Computed values

HSE06 gives the (11-20) surface plane of HfZrB4 [#191] (4.7 Å slab) a DOS near EF (about ±0.2 eV) of 0.293 states/eV per atom.
r2SCAN gives CaZn3Ga [I4mm] a DOS near EF (about ±0.2 eV) of 0.387 states/eV per atom.